Computed values

| Formula | Symmetry | Case | Functional | Formation enthalpy [eV atom⁻¹] |
|---|---|---|---|---|
| CsYMo2O8 (cesium yttrium molybdenum oxide) | P-3m1, trigonal | - | HSE06 | -2.49 |
| Pt5GaSb2 (platinum gallium antimonide) | Pbam, orthorhombic | non-spin-polarized | GGA-PBE | -0.28 |